Simulation summary

crystal & space group & case & method & remark & result \\
\hline
AlZr2Si2 & C2/c, monoclinic & (010)-oriented surface, slab thickness = 5.2 Å & PET-OMAD-S (machine-learned potential) & - & E_surf 1.76 J/m² \\
Zr6RuTe2 & P31m & Br substituting for Te, 1 in 6 & rev-vdW-DF2 & doubtful: it includes the strain energy of another functional's geometry & substitution energy E_sub 1.23 eV \\
BaPdGa & - & (110) film, about 10 Å thick (on the ordered crystal's own axes), with La for the outermost Ba & HISS & - & electronic density of states near the Fermi level (within about 0.2 eV) 0.524 states/eV per atom \\
thortveitite-type scandium digermanate & - & Li substitutional on Ge, with 25% lithium & r2SCAN0 & doubtful & calculated largest energy gap near the Fermi level 3.124 eV \\
Mo7W5 & P2/m, monoclinic & Pb substitutional on Mo (site 4 of 4), 1 out of 14 & vdW-DF3-opt2 & doubtful: it includes the strain energy of another functional's geometry & substitution energy E_sub 2.97 eV \\
ordered K0.5Li0.5CuCl2 & I222, orthorhombic & (010)-oriented surface, slab thickness = 11.0 Å & HISS & - & electron affinity (EA) 2.49 eV \\
Cs2AuH5 & I4mm & (100) surface, 12.4 Å film & HSE06 hybrid DFT & - & calculated direct band gap 2.415 eV \\
titanium(II) bromide & C2/m, monoclinic & neutral native Ti interstitial, 36-atom supercell, Ti-rich conditions & SevenNet-0+D3(BJ) (machine-learned potential) & - & formation enthalpy 1.20 eV \\